Computed values

| Crystal | Space group | System | Theory | Median energy of the optical transitions [eV] | Energy relative to the unstrained cell [meV/atom] | Mean in-plane stress, positive in tension [GPa] |
|---|---|---|---|---|---|---|
| orthorhombic Zr2N2Te | Immm | ε_biax = +3% in the (001) plane | DFT-r2SCAN | 4.135 | 26.47 | 7.084 |